amorphous InGaZnO_x (In/Ga/Zn molar ratio 4/1/1), O atom (neighbours Ga at 1.82 Å (which has 4 O), In at 2.10 Å (4 O), In at 2.14 Å (5 O); 2.39 Å from the defect) at an O vacancy (charge 0; the missing O was bonded to 2 In and 1 Ga; nearest metals Ga at 1.6 Å, In at 1.8 Å, In at 2.5 Å, In at 3.3 Å and In at 3.5 Å) / LAK with a full core hole on r2SCAN geometries (remark: such values missed their lab check; a learned potential made the glass) / change in oxygen K-edge X-ray absorption onset energy from that of the same atom without the defect: -0.26 eV / shift in the center of gravity of the O K-edge absorption relative to the same atom without the defect: -0.24 eV
CoSi2 [Fm-3m], lanthanum impurity atoms dissolved, element-rich limits at μ_i = μ_i(pure element) or where a vacancy formation energy reaches zero, other compounds neglected / PBEsol on r2SCAN geometries (remark: the same calculation in r2SCAN missed its lab check; this route is in doubt) / activation energy for Si-vacancy-mediated diffusion at equilibrium under Co-rich conditions, referenced to the most stable site: 1.32 eV / activation energy for Si-vacancy-mediated diffusion at equilibrium under Si-rich conditions, referenced to the most stable site: 2.19 eV
4H-SiC [P63mc], Al on Si's site next to interstitial C, in its lowest form at each charge / DFT-r2SCAN (remark: not checked against measurements) / lowest principal value of the force dipole tensor at defect charge q = -1, Fermi level at the top of the valence band (positive when it dilates the crystal): 12.4 eV / intermediate principal value of the elastic dipole tensor (positive = expansive) for charge state -1, Fermi level at the VBM: 18.9 eV / most positive principal value of the elastic dipole tensor for charge state -1, Fermi level pinned at the VBM (positive for an expansive defect): 29.8 eV
amorphous In-Ga-Zn oxide (In:Ga:Zn = 3:1:2), In atom (bonded to 6 O; 2.81 Å from the defect) at interstitial H (charge -1; as a hydroxyl; nearest metals Ga at 2.3 Å, Zn at 2.5 Å, In at 2.6 Å, In at 2.8 Å and Zn at 2.8 Å) / DFT-r2SCAN (remark: such values missed their lab check, which had only other elements; a learned potential made the glass; it may ionize in a larger cell; metals trap two of the electrons, and in HSE06 such forms are almost never as stable as charge +1; the sign means little, as η is near 1) / ¹¹⁵In quadrupole coupling C_Q (eQV_zz/h): -362 MHz / EFG tensor asymmetry: 0.90